Ta2WN3 in P3, no. 143 by PBEsol → density of states within about 0.4 eV of the Fermi level 0.384 states/eV per atom
Hf2Zr3Ti2N7 in C2/m, no. 12, -2% uniaxial strain along [001] by PBEsol → density of states within about 0.4 eV of the Fermi level 0.363 states/eV per atom, energy relative to the unstrained cell 6.624 meV/atom, uniaxial stress, positive in tension -9.582 GPa
HfTaN2 in Amm2, +3% uniaxial strain along [001], other dimensions held by r²SCAN → density of states within about 0.4 eV of the Fermi level 0.308 states/eV per atom, energy relative to the unstrained cell 17.14 meV/atom, uniaxial stress, positive in tension 16.08 GPa
Ta5MoC3N3 in P3m1, no. 156, +1% uniaxial strain along [11-20] by LDA → density of states within about 0.4 eV of the Fermi level 0.353 states/eV per atom, energy relative to the unstrained cell 1.903 meV/atom, uniaxial stress, positive in tension 5.525 GPa
TaWS2Se2 in P3m1, no. 156, +1.5% biaxial strain in the (0001) plane, other dimensions held by r²SCAN+rVV10 → density of states within about 0.4 eV of the Fermi level 0.325 states/eV per atom
LiCuTi4S8 in F-43m, no. 216, +1% uniaxial strain along [111] by r²SCAN (remark: doubtful) → density of states within about 0.4 eV of the Fermi level 0.477 states/eV per atom
MnFe2Pd4Ni5 in Pmm2, no. 25 by vdW-DF-C09 → density of states within about 0.4 eV of the Fermi level 0.858 states/eV per atom, spin polarisation near the Fermi level -39.93 %, largest spin moment on one atom 3.430 μB
TiMoS2Se2 in P3m1, no. 156, +1.5% uniaxial strain along [11-20] by GFN1-xTB (tight binding) (remark: doubtful: it relaxed to a cell whose proportions differ from the given one's by over 8%) → density of states within about 0.4 eV of the Fermi level 0.464 states/eV per atom, energy relative to the unstrained cell 1.538 meV/atom, uniaxial stress, positive in tension 1.560 GPa